DFT results

compound  space group  case  method  result
Rh7Pt5  C2/m, no. 12  Au replacing Pt (next to 3 Pt and 9 Rh), 10% Au  SG4  density of states within about 0.4 eV of the Fermi level 1.536 states/eV per atom
PtAu2Sn3  R-3c  Ga substituting for Sn, 1 in 12  HSE06 hybrid DFT  density of states within about 0.4 eV of the Fermi level 0.299 states/eV per atom
Ta2Pt9Ni  P4/mmm  neutral Pt vacancy (site 3 of 4), 24-atom cell  r²SCAN+rVV10  density of states within about 0.4 eV of the Fermi level 0.492 states/eV per atom; spin polarisation near the Fermi level -27.79 %; net spin moment of the cell 2.977 μB; largest spin moment on one atom 1.146 μB
Ba2Pd4AuSb3  P-4m2, no. 115  -  DFT (PBEsol)  density of states within about 0.4 eV of the Fermi level 0.500 states/eV per atom
Zr2Co2Al  Immm  neutral B interstitial, 30-atom cell  BEEF-vdW  density of states within about 0.4 eV of the Fermi level 0.857 states/eV per atom
Y2Co3Ge  R-3m, no. 166  Sc replacing Y, 1 in 8  HSE06 hybrid DFT  density of states within about 0.4 eV of the Fermi level 0.484 states/eV per atom
Sc2IrCo  P4/mmm, no. 123  neutral H interstitial defect, 32-atom cell  r2SCAN meta-GGA  density of states within about 0.4 eV of the Fermi level 0.344 states/eV per atom; spin polarisation near the Fermi level 12.86 %; net spin moment of the cell 3.249 μB; largest spin moment on one atom 1.254 μB
Hf16Zr4C15N  Cm  -  TM  density of states within about 0.4 eV of the Fermi level 0.289 states/eV per atom